Simulation summary

Compound	Space group	Case	Theory	Remark	²⁷Al isotropic hyperfine coupling constant [MHz]	b(²⁷Al) = (A_∥ − A_iso)/2 [MHz]
aluminum nitride AlN	-	Sc–vacancy defect pair (Sc_Al–v_N), charge -2, spin 1/2, about C1 symmetry, nucleus: Al with 4 N at 1.85 to 1.90 Å, 5.28 Å from the atom with the most spin	DD-PBE0 on HSE06 geometries	the isotropic part lacks core polarization	26.0	1.49
α-Al2O3	R-3c	Y on Al's site next to a vacancy of O, charge +1, spin 1/2, about C1 symmetry, nucleus: Al with 5 O at 1.75 to 1.97 Å, 3.83 Å from the atom with the most spin	PBEsol on HSE06 geometries	the isotropic part lacks core polarization	32.9	5.21